DFT-r2SCAN run on Mo₂InGaO₈ (Imm2) finished: density of states within about 0.4 eV of the Fermi energy = 0.237 states/eV per atom, spin polarisation in the vicinity of the Fermi level = 80.08 %, maximum atom-resolved spin moment = 1.234 μ_B
WC run on La₂CuP₂O (C2/m), biaxial ε∥ = -0.5%, (001) plane finished: density of states within about 0.4 eV of the Fermi energy = 0.154 states/eV per atom
DFT-HSE06 run on Hf₆NO (P-3), biaxial ε∥ = +2%, (0001) plane finished: density of states within about 0.4 eV of the Fermi energy = 0.376 states/eV per atom
DFT-r2SCAN run on Y₄RuNi₃ (I4/mmm), biaxial ε∥ = -0.75%, (001) plane finished: density of states within about 0.4 eV of the Fermi energy = 0.584 states/eV per atom, total energy per atom referenced to zero strain = 1.124 meV/atom, average in-plane stress (σxx + σyy)/2 (tensile > 0) = -1.237 GPa
DFT-r2SCAN run on Ti₂Nb₂CrN₅ (R-3m), R-3m ordered phase, 29% dissimilar pairs finished: density of states within about 0.4 eV of the Fermi energy = 0.353 states/eV per atom, spin polarisation in the vicinity of the Fermi level = -12.31 %, maximum atom-resolved spin moment = 2.461 μ_B
DFT-HSE06 run on Y₅Ti₃N₈ (R-3m), uniaxial strain ε = +0.8% along [1-100] finished: density of states within about 0.4 eV of the Fermi energy = 0.223 states/eV per atom, total energy per atom referenced to zero strain = 0.877 meV/atom, tension-positive uniaxial stress = 2.839 GPa
DFT-r2SCAN run on Ir₆GaAl₅ (Cmmm) finished: density of states within about 0.4 eV of the Fermi energy = 0.330 states/eV per atom
DFT-r2SCAN run on CoGe₄ (P3₁21) finished: density of states within about 0.4 eV of the Fermi energy = 0.221 states/eV per atom, modulus of rigidity (Hill average) = 63.98 GPa, E_VRH = 158.8 GPa, stiffness matrix element C11 = 183.6 GPa, stiffness matrix element C12 = 69.04 GPa, stiffness matrix element C13 = 49.41 GPa
DFT-r2SCAN run on Y₂Zr₂BiSb (Cmcm) finished: density of states within about 0.4 eV of the Fermi energy = 0.903 states/eV per atom
PBEsol+U run on Pb₃TaTi₂O₉ (P-3m1) finished: density of states within about 0.4 eV of the Fermi energy = 0.283 states/eV per atom
DFT (LDA) run on Hf₃ZrS₅Te₃ (P3m1) finished: density of states within about 0.4 eV of the Fermi energy = 0.284 states/eV per atom
DFT-PBEsol run on Zr₆CN₅ (C2/m) finished: density of states within about 0.4 eV of the Fermi energy = 0.285 states/eV per atom
DFT-PBEsol run on V₉Mo₄ (R-3m) finished: density of states within about 0.4 eV of the Fermi energy = 0.996 states/eV per atom
mBEEF run on WTa₃Co₇Cu (P3m1) finished: density of states within about 0.4 eV of the Fermi energy = 0.928 states/eV per atom, spin polarisation in the vicinity of the Fermi level = 3.17 %, maximum atom-resolved spin moment = 1.430 μ_B
DFT-r2SCAN run on MgMnCu₄Zn₂ (P4/mmm), biaxial ε∥ = +1.5%, (100) plane finished: density of states within about 0.4 eV of the Fermi energy = 0.300 states/eV per atom, maximum atom-resolved spin moment = 3.964 μ_B
r2SCAN+rVV10 run on ZrSnPtSe3Te3 (Cm), +0.8% biaxial strain in the (100) plane finished: density of states within about 0.4 eV of the Fermi energy = 0.190 states/eV per atom